DFT results

| Crystal | Space group | Case | Functional | Strain normal to the (001) plane [%] |
|---|---|---|---|---|
| rutile tin dioxide | - | -1.5% (001) biaxial strain | PBEsol | 1.135 |
| tetragonal ordered AlAs$_{0.5}$Sb$_{0.5}$ | P$\bar{4}$m2, #115 | -0.75% (001) biaxial strain | PBEsol | 0.744 |